Computed values

Q: What does transition-state theory on r2SCAN+rVV10 give for the reaction O-H* + Hf(NMe2)4 → O-Hf(NMe2)3* + HNMe2 (Hf(NMe2)4 = tetrakis(dimethylamido)hafnium) at a full inhibitor layer of HCOOH (bound by HCOOH + OH* → CHO2* + H2O; 4.1 per nm²), less one molecule per cell, on amorphous SiO2 film surface with an areal OH density of 4.1/nm² (in-plane cell area 1.45 nm², pressure of the gas 10 Pa) (remark: not checked against measurements; from a constrained structure, not a true saddle; one patch of a glass that a learned potential made; the slab has a lower form; with estimated vibrations)?
A: The Arrhenius activation energy of the reaction from the adsorbed state (250 °C) is 0.05 eV, the log10 of the prefactor of the reaction from the adsorbed state in s⁻¹ (250 °C) is 13.1, the log10 of the rate constant of the reaction from the adsorbed state in s⁻¹ (250 °C) is 12.7, the log10 of the reverse rate constant in s⁻¹ (250 °C) is 2.2 and the log10 of the reaction probability per collision (250 °C) is -0.3.

Task: estimate the transition-state theory on rev-vdW-DF2//r2SCAN+rVV10 result for the reaction N-H* + Ru(tmm)(CO)3 → N-Ru(CO)3(tmm·H)* (Ru(tmm)(CO)3 = tricarbonyl(trimethylenemethane)ruthenium) at a full inhibitor layer of benzotriazole (bound by benzotriazole + NH2* → C6H4N3* + NH3; 3.4 per nm²) on amorphous Si3N4 with 4.3 NH2 and 4.3 NH per nm² (1.16 nm² cell, gas at 10 Pa) (remark: not checked against measurements; a higher saddle may lie on the way; from a constrained structure, not a true saddle; its edge-sharing tetrahedra may be unusually reactive; one patch of a glass that a learned potential made; the slab has a lower form; the true top may be higher; with estimated vibrations).
Answer: Arrhenius activation energy of the reaction from the adsorbed state (250 °C) 2.97 eV, log10 of the rate constant of the reaction from the adsorbed state in s⁻¹ (250 °C) -15.4, log10 of the reverse rate constant in s⁻¹ (250 °C) 7.4 and log10 of the forward rate per site in s⁻¹, ignoring the reverse reaction (250 °C) -25.0